First-principles data

| compound | space group | case | theory | remark | result |
|---|---|---|---|---|---|
| the reaction Ni(EtCp)2(g) + 3 AlH3(N(CH3)3)(g) → NiAl3(s) + 2 EtCpH(g) + 3 N(CH3)3(g) + 7/2 H2(g) | - | EtCpH: 1-ethylcyclopentadiene | ωB97M(2) with measured sublimation enthalpies and rev-vdW-DF2's formation energy of the solid | the same calculation in ωB97M-V missed its lab check | heat of reaction at 298 K (ΔH) -0.94 eV |
| 2H-AlN | - | V_N-B_Al pair, charge 0, spin 1/2, about Cs symmetry, nucleus: Al with 4 N at 1.88 to 1.91 Å, 2.87 Å from the atom with the most spin, mean of 2 alike, the lower in isotropic coupling's size of 2 such | HSE06 | the isotropic part lacks core polarization | isotropic hyperfine parameter a for ²⁷Al 13.1 MHz; ²⁷Al dipolar hyperfine coupling b (A∥ = a_iso + 2b) 1.68 MHz |
| zinc-blende GaAs | - | point defect Pd_Ga, net spin 2 μB at charge +1 and 3 μB at charge 0 | HISS | the spin is unsure; such values missed their lab check | emission linewidth at 0 K for electron capture by the +1 charge state 0.10 eV |
| an O vacancy near the interface of SiO2 on the polar faces of GaN | - | 1.1 Å into the amorphous SiO2 from interface 2, the N face, (000-1), of GaN against SiO2, total charge 0, reaction: Si-Si + a free H atom → Si• + H-Si, or a bridge of H | HISS | one path at one site in one model; not checked against measurements | activation barrier in the forward direction 0.95 eV; Ea,rev 2.05 eV; reaction energy, ΔE -1.10 eV |
| a free-standing (110) film of 6 cation layers cut from rutile (P42/mnm) TiO2 | - | 2×1 cell, bare, doped with 1 Mg for Ti and 1 O vacancy per 38 Å² cell, dopants in the middle layers | r2SCAN+rVV10 | not checked against measurements | avg. effective CN of Mg 4.9; mean Mg–ligand bond length 1.971 Å; ⟨q_Bader⟩ of Mg 1.68 e; distance from the O vacancy to the nearest Mg atom 2.02 Å; mean change of the bond vectors well away from the dopants 0.02 Å |
| α-cristobalite SiO2(101) surface with 4.9 single silanol groups/nm² | - | reaction O-SiMe2Cl* + NH3 → O-SiMe2(NH2)* + HCl (co-reactant's ligand exchange; following O-H* + SiMe2Cl2 → O-SiMe2Cl* + HCl; the grafted Si is bonded to one O of the surface), 1.63 nm² cell | transition-state theory on RPBE//r2SCAN+rVV10 | r2SCAN+rVV10 missed its lab check on barriers; a higher saddle may lie on the way | common logarithm of the rate coefficient in s⁻¹ for reaction from the adsorbed state at T = 300 °C 2.3; common logarithm of the rate coefficient in s⁻¹ for reaction from the adsorbed state at T = 400 °C 3.6 |
| rutile SnO2 | P4_2/mnm | V_Sn-Nb_Sn pair, charge -2, spin 1/2, about C1 symmetry, nucleus: Sn with 6 O at 2.04 to 2.08 Å, 3.98 Å from the atom with the most spin | PBEsol on HSE06 geometries | the isotropic part lacks core polarization | isotropic component of the tin-119 hyperfine tensor 32.4 MHz; anisotropic part (A∥ − a)/2 of the ¹¹⁹Sn hyperfine interaction -0.35 MHz |
| monoclinic HfO2 | P21/c | In on Hf's site next to interstitial Li, in its lowest form at each charge | HSE06 | the supercell may bias an open shell's anisotropy; not checked against measurements | shift of the defect formation energy on -1.5% hydrostatic volume change, q = +1, Fermi level pinned at the valence band maximum 117 meV; shift of the defect formation energy on +1.5% hydrostatic volume change, q = +1, Fermi level pinned at the valence band maximum -123 meV; ΔE_form (-2% biaxial strain, (001) plane, q = +1, EF at VBM) 145 meV; ΔE_form (+2% biaxial strain, (001) plane, q = +1, EF at VBM) -218 meV; formation energy relative to the unstrained crystal at -1% strain under [100] uniaxial stress, charge +1, Fermi energy at the valence band edge 56 meV; formation energy relative to the unstrained crystal at +1% strain under [100] uniaxial stress, charge +1, Fermi energy at the valence band edge -60 meV |
| Sn_5 on Ru(0001) with 1 ML of H in fcc hollows | - | lowest form found, unreacted with the surface | r2SCAN+rVV10 | this method missed its lab check | Eb/n relative to isolated gas-phase atoms (positive = bound) 3.62 eV; energy to split into supported clusters of 3 and 2 atoms -0.08 eV |
| indium gallium oxide (amorphous, 1 In per 2 Ga) | - | In atom (neighbours O at 2.02, 2.07, 2.17, 2.18 and 2.24 Å; nearest metal Ga at 3.08 Å; 3.07 Å from the defect) at an O vacancy (charge +2; the missing O was bonded to 1 In and 2 Ga; nearest metals Ga at 2.4 Å, In at 2.5 Å, Ga at 2.5 Å, In at 3.1 Å and Ga at 3.6 Å) | r2SCAN | such values missed their lab check, which had only other elements; a learned potential made the glass; includes a lasting rearrangement of the glass | nuclear quadrupole interaction constant C_Q(¹¹⁵In) -240 MHz; asymmetry ηQ of the quadrupole coupling tensor 0.40 |
| second transition state in the aqueous cleavage of the Si-O bond of SiH(CH3)2-OSiH3 (a cluster model of a silylated oxide or low-k film) by HF | - | 3 further explicit waters, etchant at 1 mol/L, associative path; at this point: Si-O breaks and 2 H transfers | ωB97M-V/SMD//B3LYP-D4 | - | Si–O(leaving group) Wiberg bond index 0.31; central Si atomic charge (IAO) 1.41 e; IAO partial charge of the leaving oxygen atom -0.99 e |
| MoO2Br2* → MoO2Br* + Br* on Mo(321) precovered with 10.8 H/nm² | - | 1.11 nm² cell | harmonic transition-state theory on optB88-vdW//rev-vdW-DF2 | the same calculation in rev-vdW-DF2 missed its lab check on clean surfaces' barriers; the layer rearranges into a higher form than its reference, and a lower one may exist; may be too fast, as any rise to the separated fragments isn't counted | log10 of the reactive sticking coefficient at 300 °C, neglecting site blocking by the layer 0.0 |
| Si2N2O | - | recoil event initiated on the silicon sublattice, sinoite structure, axes c < b < a, bonded to 3 N and 1 O, 200-atom cell at 0 K, kicked along [-1 -0.34 0.94], 36° from pointing at a bonded neighbour, on a line that passes 0.9 Å from the N atom 3.8 Å ahead, one trajectory after a recoil of 32.6 eV | r2SCAN molecular dynamics | - | ΔE_pot at 3.76 fs (relative to the pristine crystal) 6.77 eV; ΔE_pot at 5.31 fs (relative to the pristine crystal) 9.50 eV; ΔE_pot at 7.89 fs (relative to the pristine crystal) 9.47 eV; ΔE_pot at 10.9 fs (relative to the pristine crystal) 11.87 eV; ΔE_pot at 16.58 fs (relative to the pristine crystal) 14.68 eV; ΔE_pot at 24.26 fs (relative to the pristine crystal) 18.36 eV |
| non-crystalline HfAl2O5 | - | one Ar atom, at one cell's bottleneck, in a ring of 4 Al, 1 Hf and 5 O atoms, centred 0.97 Å from the nearest atom of the undisturbed glass, closest contact Ar to Al 2.41 Å | r2SCAN+rVV10 | a learned potential made the glass; bonds of the glass change; a lower path may be missing | distance covered in the barrier-crossing hop 3.7 Å; max net atomic shift over the hop (glass atoms only) 1.3 Å; single-hop migration barrier from the shallower site (coarser settings) 0.47 eV; single-hop migration barrier from the deeper site (coarser settings) 1.88 eV |
| 4H-SiC | P63mc | P on Si's site next to interstitial O, 4H polytype, charge -1, Cs symmetry, local vibrational mode: the 4th highest of 5, mostly of atoms other than the defect's O and P, in a phonon gap | r2SCAN | its lab check passed, but had no case like this | harmonic wavenumber shift on replacing ¹²C with ¹³C at a neighboring site 1.88 Å from the defect P atom -12.6 cm-1 |
| Pt adatom on Zn(0001) | - | - | transition-state theory on r2SCAN+rVV10 | this method missed its lab check on barriers; the adatom is metastable, as it's lower once it enters or rearranges the surface; the prefactor is assumed, and may be tenfold off; only a scale, as the barrier is under 3 kT | jump rate per path along the easiest diffusion direction at 25 °C 3.3e+12 s⁻¹; jump rate per path along the easiest diffusion direction at 100 °C 4.7e+12 s⁻¹; jump rate per path along the easiest diffusion direction at 250 °C 7.6e+12 s⁻¹; jump rate per path along the easiest diffusion direction at 400 °C 1.1e+13 s⁻¹ |